Computed values

According to DFT-PBEsol, the GaN(101̄0)-supported Nb_5 cluster (bare support) (lowest-lying isomer found, unreacted with the support) (remark: the same calculation in r2SCAN+rVV10 missed its lab check; a larger cell may hold a lower, longer shape; rests on an intact structure that is metastable against reacting with the surface) has a fragmentation energy into adsorbed clusters of 3 and 2 atoms of 1.68 eV.
At the DFT-PBEsol level, a supported Rh5 cluster on SiO₂(101) in the α-cristobalite phase (NH₂ density 4.9 nm⁻²) (lowest-lying isomer found, unreacted with the support) (remark: the same calculation in r2SCAN+rVV10 missed its lab check; rests on an intact structure that is metastable against reacting with the surface; the surface is metastable, as it has a lower form) shows a fragmentation energy into adsorbed clusters of 3 and 2 atoms of 1.79 eV.
At the DFT-PBEsol level, the TiC(100)-supported Nb_5 cluster (bare support) (lowest-lying isomer found, unreacted with the support) (remark: the same calculation in r2SCAN+rVV10 missed its lab check; rests on an intact structure that is metastable against reacting with the surface) shows a fragmentation energy into adsorbed clusters of 3 and 2 atoms of 1.74 eV.